r2SCAN meta-GGA gives SnSrBaO4 [P4/nmm, no. 129] a formation energy per atom of -2.62 eV atom⁻¹. r2SCAN meta-GGA gives CdPbOCl2 [Pnma, no. 62] a formation energy per atom of -1.28 eV atom⁻¹. DFT (PBE) gives LiNiPtGa4 [P4/mmm] a formation energy per atom of -0.52 eV atom⁻¹. DFT (PBE) predicts that CoCrO4 [Cmcm] has a formation energy per atom of -1.45 eV atom⁻¹.